Calculated properties

| Compound | Symmetry | System | Functional | Remark | Result |
|---|---|---|---|---|---|
| La10Sn4O3 | I4/mmm | Bi substituting for Sn (9-fold site), 1 in 8 | DFT (PBEsol) | - | density of states within about 0.4 eV of the Fermi level 0.872 states/eV per atom |
| Ge3Pb3Sn2 | Fmm2 | - | DFT (r2SCAN) | - | formation energy 0.17 eV/atom |
| GeN4SiZn2 | Pm | neutral Zn-site vacancy (3-fold site), 32-site supercell | optB88-vdW | - | theoretical widest gap near the Fermi level 1.194 eV; theoretical gap between filled and empty levels 0.036 eV |
| Fr2I6Th | P-3m1 | (10-10)-oriented surface, t_film = 14.5 Å | DFT (r2SCAN) | - | electron affinity 2.32 eV |
| Sb6Sc5Zr | C2/m | neutral Sc-site vacancy (site 2 of 3), 48-atom supercell, elemental reference states | PET-OMAD-S (machine-learned potential) | - | formation energy 3.00 eV |
| V5Mo4 | I4/mmm | (110) surface, 6.4 Å film | hybrid DFT (HSE06) | - | work function 4.84 eV |
| BMn | Cmcm | (001)-oriented surface, t_film = 17.6 Å | DFT (r2SCAN) | - | magnetic moment 1.09 μB/atom |
| ordered InP0.25As0.75 | Pm | - | DFT (PBEsol) | - | theoretical gap between filled and empty levels 0.000 eV |
| Au4K4SSe7 | Imm2 | - | DFT (PBEsol) | - | electron effective mass 0.63 m_e |
| AuCuZr | P-6m2 | Li at the Cu position, site fraction 1/12 | DFT (PBEsol) | - | density of states within about 0.4 eV of the Fermi level 0.609 states/eV per atom |
| BaClN3 | P2_1/m | (010)-oriented surface, t_film = 8.9 Å | hybrid DFT (HSE06) | - | electron affinity 1.07 eV |
| RuIr | P-3m1 | (10-10) surface, 9.4 Å film | DFT (r2SCAN) | - | work function 5.14 eV |
| K2PtSeTe | C2/m | - | PET-OMAD-S (machine-learned potential) | - | formation energy -0.81 eV/atom |
| Cu2HgSiS4 | I-42m | - | DFT (PBEsol) | - | electron effective mass 0.13 m_e |
| Al4Ca2CuPd | Amm2 | (010)-oriented surface, t_film = 10.4 Å | DFT (PBEsol) | - | surface energy 1.33 J/m2 |
| Mn5RbS8 | C2/m | - | SevenNet-l3i5 (machine-learned potential) | - | formation energy -0.69 eV/atom |
| MgZn2S3 | Cmc21 | (100) surface, 5.8 Å film | TASK | - | electron affinity 2.05 eV |
| ordered InP0.6Sb0.4 | C2 | (100)-oriented surface, t_film = 9.7 Å | DFT (PBEsol) | - | electron affinity 3.51 eV |
| BaCaF4O3W | Cc | - | DFT (PBEsol) | - | volume 14.5 Å³/atom |
| Al6Nb4RhRu | P-3m1 | - | DFT (LDA) | doubtful: the average over energy may be far from the value at the Fermi level itself, and can even change the other way | density of states within about 0.4 eV of the Fermi level 0.584 states/eV per atom |
| VPdAu | I4mm | (110) surface, 3.9 Å film | PBEsol+SOC | - | work function 4.79 eV |
| AsCuSr | P-6m2 | - | PBEsol+D3 | - | density of states within about 0.4 eV of the Fermi level 0.242 states/eV per atom |
| Ti3MoGa2 | P4/mmm | (110) surface, 4.5 Å film | r2SCAN+SOC | - | density of states within about 0.2 eV of the Fermi level 1.262 states/eV per atom |
| Ag2CuSn3 | R-3c | - | PET-MAD-S 1.6 (machine-learned potential) | - | volume 21.7 Å³/atom |